Simulation summary

RhTi<sub>2</sub>Zn (Fm-3m, No. 225)
functional: DFT (PBEsol)
DOS within ~0.2 eV of E<sub>F</sub>: 1.071 states/eV per atom
average band velocity magnitude at E<sub>F</sub>: 2.471 10⁵ m/s
shear modulus (VRH average): 29.60 GPa
Hill-averaged Young's modulus: 83.75 GPa
C<sub>11</sub>: 191.4 GPa
C<sub>12</sub>: 149.7 GPa

CuHfRuSc (F-43m, No. 216)
functional: AM05
DOS within ~0.2 eV of E<sub>F</sub>: 0.603 states/eV per atom
average band velocity magnitude at E<sub>F</sub>: 4.462 10⁵ m/s

Fe<sub>2</sub>Ni<sub>2</sub>Tl (R-3m, No. 166)
functional: HSE06 hybrid DFT
DOS within ~0.2 eV of E<sub>F</sub>: 0.484 states/eV per atom
spin polarization near the Fermi level: -51.79 %
maximum local spin moment: 3.337 μ_B

AsCHfTi (P6<sub>3</sub>mc, No. 186)
functional: r2SCAN+SOC
DOS within ~0.2 eV of E<sub>F</sub>: 0.568 states/eV per atom

Mn4Al3Si (P4/mmm), +2.25% biaxial strain in the (001) plane
functional: SCAN+rVV10
DOS within ~0.2 eV of E<sub>F</sub>: 0.690 states/eV per atom
spin polarization near the Fermi level: -40.32 %
maximum local spin moment: 2.972 μ_B

AsLa<sub>2</sub>Pd<sub>2</sub>Sn (P-6m2, No. 187), under 2 GPa
functional: r2SCAN meta-GGA
DOS within ~0.2 eV of E<sub>F</sub>: 0.471 states/eV per atom

AuSb (P2<sub>1</sub>/m, No. 11)
functional: HSE06 hybrid DFT
DOS within ~0.2 eV of E<sub>F</sub>: 0.379 states/eV per atom
average band velocity magnitude at E<sub>F</sub>: 11.30 10⁵ m/s

C<sub>5</sub>NbSi<sub>4</sub> (I-4m2, No. 119)
functional: GFN1-xTB (tight binding)
DOS within ~0.2 eV of E<sub>F</sub>: 0.428 states/eV per atom

AuCu<sub>2</sub>PdPt (Cm, No. 8), under 2.5 GPa
functional: HSE06 hybrid DFT
DOS within ~0.2 eV of E<sub>F</sub>: 0.256 states/eV per atom

Ag<sub>4</sub>PdRh (Pmmm, No. 47)
functional: optB86b-vdW
DOS within ~0.2 eV of E<sub>F</sub>: 0.556 states/eV per atom
spin polarization near the Fermi level: -24.95 %
maximum local spin moment: 0.494 μ_B

Al<sub>2</sub>La<sub>2</sub>NiZn<sub>3</sub> (P3m1, No. 156)
functional: DFT (PBEsol)
DOS within ~0.2 eV of E<sub>F</sub>: 0.641 states/eV per atom
shear modulus (VRH average): 32.60 GPa
Hill-averaged Young's modulus: 85.24 GPa
C<sub>11</sub>: 138.5 GPa
C<sub>12</sub>: 54.56 GPa
C<sub>13</sub>: 56.77 GPa

CMg<sub>2</sub>Sc<sub>6</sub> (Fm-3m, No. 225), lattice parameters set to Mg<sub>2</sub>Sc<sub>6</sub>O values
functional: r2SCAN meta-GGA
DOS within ~0.2 eV of E<sub>F</sub>: 0.995 states/eV per atom